Simulation summary

the gas-phase protolysis SiH2I2 + PH3 → PH2SiHI2 + H2 was studied in ωB97M-V//ωB97X-D3(BJ), where its Eckart tunneling coefficient of the highest-lying transition state at 100 °C equals 15, its Eckart tunneling coefficient of the highest-lying transition state at 200 °C equals 3.7, its Eckart tunneling coefficient of the highest-lying transition state at 300 °C equals 2.3 and its Eckart tunneling coefficient of the highest-lying transition state at 400 °C equals 1.8.

the gas-phase ligand exchange MoCp2Cl2 + SiH3N(CH3)2 → Mo(N(CH3)2)Cp2Cl + SiH3Cl was studied in ωB97M-V//ωB97X-D3(BJ), where its Eckart tunneling coefficient of the highest-lying transition state at 100 °C equals 1, its Eckart tunneling coefficient of the highest-lying transition state at 200 °C equals 1, its Eckart tunneling coefficient of the highest-lying transition state at 300 °C equals 1 and its Eckart tunneling coefficient of the highest-lying transition state at 400 °C equals 1.